Calculations on a Be3 Co4 Ti1(100) slab in P4/mmm (no spin) with r²SCAN yield a specific surface energy of 2.9 J/m2.